Simulation summary

pyrochlore gadolinium ruthenate(1 1 0) slab
functional: r2SCAN
surface energy: 1.41 J/m2

Al$_{3}$Hf$_{2}$Pd(10$\bar{1}$1) slab [P6$_{3}$/mmc]
functional: r2SCAN
surface energy: 1.99 J/m2

NaCu7Ga8O16 [C2/m], (20-1) surface
functional: r2SCAN
surface energy: 0.80 J/m2

Ir$_{2}$W(3 1 1) slab [Cmcm]
functional: r2SCAN
surface energy: 3.18 J/m2

As$_{2}$SrZn$_{2}$(1 0 1) slab [Pnma]
functional: r2SCAN
remark: perhaps lowered by a distortion
surface energy: 0.71 J/m2

Ge$_{64}$Pt(0001) slab [R$\bar{3}$m]
functional: r2SCAN
surface energy: 1.14 J/m2

Cu2CdSiTeS3 [Cm], (001) surface
functional: r2SCAN
remark: may be polar
surface energy: 0.83 J/m2

Pr12Si5Se28 [P1], (001) surface
functional: r²SCAN+rVV10
surface energy: 0.67 J/m2